Simulation summary

RuAs4 in P21/c, No. 14, treated as non-magnetic | r²SCAN+rVV10 | formation energy -0.22 eV/atom
Pt3CTe in P21, No. 4 | r²SCAN+rVV10 | formation energy -0.05 eV/atom
Cu2OF2 in C2/c | r²SCAN+U+rVV10 | formation energy -1.46 eV/atom
BiRuO4 in C2/c, No. 15 | r2SCAN | formation energy -1.20 eV/atom
MgFe3Cu2Al4 in P4/mmm, No. 123 | r²SCAN+rVV10 | formation energy -0.18 eV/atom
full-Heusler Rh2MnSi | r2SCAN | formation energy -0.74 eV/atom
Ca2Ag2O3 in Pmm2, No. 25, treated as non-magnetic | r2SCAN | formation energy -1.83 eV/atom
SrLaAl in I4/mmm | r2SCAN | formation energy -0.14 eV/atom
InTaF8 in P-3, No. 147 | r²SCAN+rVV10 | formation energy -3.23 eV/atom
Cu3NbO4 in P1 | r2SCAN | formation energy -1.39 eV/atom
Co2Ni3B2 in C2/c, No. 15 | r2SCAN | formation energy -0.17 eV/atom
ordered CdCr2Te0.5S3.5 in R3m, No. 160 | r2SCAN | formation energy -0.92 eV/atom